formula & system & functional & remark & net areal density of Co atoms added per cycle at 400 °C [atoms/nm²] & net areal density of Si atoms added per cycle at 400 °C [atoms/nm²] \\
\hline
Co(iPr-amd)2/SiH$_3$N(CH$_3$)$_2$ thermal ALD of CoSi$_2$ on Co/Si-terminated CoSi$_2$(110) & doses: 10 Pa for 2 s then 100 Pa for 10 s, with 5 s purges, iPr-amd: N,N'-diisopropylacetamidinate & a mean-field microkinetic model on r2SCAN+rVV10//rev-vdW-DF2 (worse than guessing on published processes) & this model missed its lab check; the precursor already loosens a ligand as it lands; the model has no sink for the precursor's carbon, so any that stays limits growth; the precursor may be bound too weakly, as this method favours another spin; no growth of CoSi2, with solid Si3N4 favoured; that may be false, as this functional puts deposition too far uphill & 0.00 & 0.00 \\